DFT results

ZrTe2 [P-3m1], sheet, 3 layers by DFT (LDA) => electronic density of states near the Fermi level (within about 0.2 eV) 0.335 states/eV per atom
MoSi2, (001) surface slab, ~8 Å thick, outermost Si replaced by As by DFT-PBE => electronic density of states near the Fermi level (within about 0.2 eV) 0.694 states/eV per atom
Ga2InAsSb2 [I-4m2] by DFT-PBEsol => electronic density of states near the Fermi level (within about 0.2 eV) 0.386 states/eV per atom
PtNiAl2 [I4/mmm], (100) face, 8.3 Å thick by DFT (LDA) => electronic density of states near the Fermi level (within about 0.2 eV) 0.356 states/eV per atom
Cu3Au-type Ag3Au, (111) face, 9.4 Å thick by DFT-PBEsol (remark: doubtful) => electronic density of states near the Fermi level (within about 0.2 eV) 0.197 states/eV per atom
MgAg3, (111) surface slab, ~9 Å thick, outermost Ag replaced by Li by RPBE (remark: doubtful) => electronic density of states near the Fermi level (within about 0.2 eV) 0.462 states/eV per atom
TiSi [Cmmm] by WC => electronic density of states near the Fermi level (within about 0.2 eV) 0.549 states/eV per atom
orthorhombic OsB2, (100) face, 7.2 Å thick by DFT-PBE => electronic density of states near the Fermi level (within about 0.2 eV) 0.293 states/eV per atom